First-principles data

jamesonite (Pb<sub>4</sub>FeSb<sub>6</sub>S<sub>14</sub>), r²SCAN-relaxed geometry; PBEsol+U (remark: on the structure from r²SCAN, of the electrons alone, at long wavelengths); refractive index n 3.45; birefringence 0.452